Simulation summary

Crystal & Case & Theory & Remark & Result \\
\hline
bare monoclinic HfO2(-111) & surface Hf atom (bonded to 6 O, and to C of the adsorbate; 0.9 Å below the adsorbate-free surface's top heavy atom) beside intact adsorbed ZnEt2, coverage 0.76 per nm² & r2SCAN ΔSCF on r2SCAN+rVV10 geometries & its lab check passed, but had no case like this; less sure for a transition metal in a compound & Hf 4f7/2 relative binding energy (substrate line set to zero) 0.02 eV; Hf 4f7/2 initial-state shift vs. the substrate line 0.00 eV; Hf 4f7/2 core-level shift from the substrate line (final-state part only) 0.02 eV \\
wurtzite GaN & Er-for-Ga substitution (ErGa), neutral, 1e20 defects/cm³ & r2SCAN + T-matrix and Boltzmann transport & this method missed its lab check & κ$_{lat}$ perpendicular to c at 300 K 99.7 W/m-K; lattice thermal conductivity along the c axis at 300 K 97.1 W/m-K \\